{"formula": "BiMn2O6As", "sg": "Pnma", "xc": "HSE06", "redshift of the HSE06 gap Eg upon FM alignment of the moments [eV]": 0.45, "FM-state bandgap (HSE06) [eV]": 2.67}